Calculated properties

compound & symmetry & system & functional & result \\
\hline
Nb16CuGe4C8Se8 & R3m & (0001) slab & the study of adsorption in HSE06 (starting from r²SCAN's structures) & adsorption energy E_ads of O at the HSE06 level 2.82 eV \\
KMn8O16 (potassium manganese oxide) & P4/n & - & PBEsol & cell volume per atom 10.6 Å³/atom \\